First-principles data

RPBE gives the Ir (FCC) Sigma 13 (510) STGB with tilt axis [001] (remark: the same calculation in r2SCAN missed its lab check) a grain boundary energy of 1.730 J/m².
RPBE predicts that the FCC Al symmetric tilt grain boundary (Σ33, rotation axis [1-10], GB plane (554)) (remark: the same calculation in r2SCAN missed its lab check) has a grain boundary energy of 0.341 J/m².
DFT-r2SCAN predicts that the [111] asymmetric tilt GB, 19.1°, (-1 5 -4)/(-1 2 -1), in fcc Rh (remark: not checked against measurements) has a grain boundary energy of 1.62 J/m².
DFT-r2SCAN predicts that the Σ5 (430)/(100)[001] asymmetric tilt grain boundary in CsCl-type RhAl (remark: not checked against measurements) has a grain boundary energy of 1.697 J/m² and an excess volume per area of 0.48 Å.
DFT-r2SCAN gives the C11b WSi2 grain boundary (asymmetric, 91°, planes (9 -1 2)/(0 1 -5)) (remark: not checked against measurements; a lower structure may exist) a grain boundary energy of 2.27 J/m².
DFT-r2SCAN gives the Σ15 (5-12)[11-2] symmetric tilt grain boundary in bcc Mo (remark: this method missed its lab check) a grain boundary energy of 2.164 J/m² and an excess volume per area of 0.27 Å.
DFT-r2SCAN gives the asymmetric 54.0° grain boundary (-2 -11 8)/(-4 -1 2) (Σ63) in fluorite CoSi2 (remark: not checked against measurements; may depend on the cell's size) a grain boundary energy of 1.37 J/m².
DFT-r2SCAN gives the Σ11 (441)/(-2-25)[1-10] asymmetric tilt grain boundary in rock-salt MgO (remark: not checked against measurements) a grain boundary energy of 2.675 J/m² and an excess volume per area of 0.95 Å.
RPBE predicts that (30-37)[1-210] symmetric tilt grain boundary in hcp Ru (remark: the same calculation in r2SCAN missed its lab check) has a grain boundary energy of 1.431 J/m².
RPBE gives the Σ75 (7-51)[11-2] symmetric tilt grain boundary in CsCl-type IrAl (remark: not checked against measurements) a grain boundary energy of 1.352 J/m².
DFT-PBEsol predicts that the Σ89 (850)[001] symmetric tilt grain boundary in fcc Cu (remark: the same calculation in r2SCAN missed its lab check) has a grain boundary energy of 0.951 J/m².
DFT-PBEsol gives the Σ59 (553)[1-10] symmetric tilt grain boundary in rock-salt TiC (remark: not checked against measurements) a grain boundary energy of 2.521 J/m².
DFT-r2SCAN gives m-ZrO2 (-201) twin boundary (remark: not checked against measurements) a grain boundary energy of 1.466 J/m² and an excess volume per area of 0.55 Å.
RPBE gives the Σ9 (111)/(-1-15)[1-10] asymmetric tilt grain boundary in rock-salt HfN (remark: not checked against measurements; a lower structure may exist) a grain boundary energy of 1.470 J/m².
DFT-PBEsol predicts that the asymmetric 34.3° tilt grain boundary about [110], (-6 6 5)/(1 -1 -3) in CsCl-type NiAl (remark: not checked against measurements; a lower structure may exist) has a grain boundary energy of 1.07 J/m².
RPBE predicts that the Σ43 (556)[1-10] symmetric tilt grain boundary in bcc W (remark: the same calculation in r2SCAN missed its lab check) has a grain boundary energy of 2.372 J/m².
DFT-r2SCAN gives the Σ3 (22-1)/(001)[1-10] asymmetric tilt grain boundary in L12 Al3Sc (remark: not checked against measurements) a grain boundary energy of 0.881 J/m² and an excess volume per area of 0.27 Å.
RPBE predicts that the (21-33) twin in hcp Zr (remark: the same calculation in r2SCAN missed its lab check; may depend on the cell's size) has a grain boundary energy of 0.608 J/m².
DFT-HSE06 gives an asymmetric Σ3 (11-1)/(-1-15) [1-10] tilt boundary in diamond-cubic silicon (remark: not checked against measurements; a lower structure may exist) a grain boundary energy of 0.697 J/m².
RPBE gives the asymmetric 90° grain boundary (1 0 0)/(0 1 0) in MnP-type NiSi (remark: not checked against measurements) a grain boundary energy of 0.95 J/m².
RPBE predicts that a (22-43) twin boundary in MoP with the WC structure (remark: not checked against measurements) has a grain boundary energy of 1.739 J/m².
DFT-r2SCAN gives the Σ7 (21-30) twin boundary in WC-type WC (remark: not checked against measurements) a grain boundary energy of 3.196 J/m² and an excess volume per area of 0.12 Å.
DFT-PBEsol predicts that the Au (FCC) Sigma 13 (510) STGB with tilt axis [001] (remark: the same calculation in r2SCAN missed its lab check) has a grain boundary energy of 0.548 J/m².
DFT-r2SCAN gives the Σ3 (111)[1-10] symmetric tilt grain boundary in rock-salt TiN (remark: not checked against measurements) a grain boundary energy of 0.437 J/m² and an excess volume per area of 0.09 Å.